First-principles data

Measurements on SiO2 (amorphous) find an ionisation energy of 9.4 eV. Within DFT-r2SCAN, the (101) surface of α-cristobalite SiO2 (space group P41212) is found to have a VBM depth below vacuum of 7.6 eV.